Q: What does r2SCAN give for tetragonal CuRuNb$_{2}$ [P4/mmm] (remark: doubtful)?
A: The lattice parameter c is 17.44 angstrom.

Task: estimate the r2SCAN result for orthorhombic Hf$_{2}$Co$_{2}$Zn [Immm] (remark: doubtful: two programs disagree under PBEsol).
Answer: lattice parameter c 7.315 angstrom

Task: estimate the r2SCAN result for rhombohedral Rb$_{2}$K$_{2}$CdBi$_{2}$ [R$\bar{3}$m] (+1% equibiaxial strain in (10$\bar{1}$0)).
Answer: lattice parameter c 30.41 angstrom, density 3.689 g cm⁻³, mean nearest-neighbour distance 3.297 angstrom, shortest Cd–neighbor distance in the first coordination shell 2.751 angstrom, longest center-to-vertex distance in the Cd coordination polyhedron 2.751 angstrom and perpendicular strain ε$_{⊥}$ along the (10$\bar{1}$0) normal -0.539 %

Task: estimate the HSE06+D3 result for O1-nickel dioxide [P$\bar{3}$m1] (+1.6% axial strain in the [1$\bar{1}$00] direction) (remark: doubtful: two programs disagree under rVV10).
Answer: lattice parameter c 4.563 angstrom